Computed values

formula & space group & system & theory & calculated VBM–CBM gap [eV] \\
\hline
Ni2SbTe6 & C2/m & no spin & r2SCAN+rVV10 & 0.00 \\
hexagonal Co$_3$Rh$_5$ & P6$_3$/mmc & - & PBEsol & 0.00 \\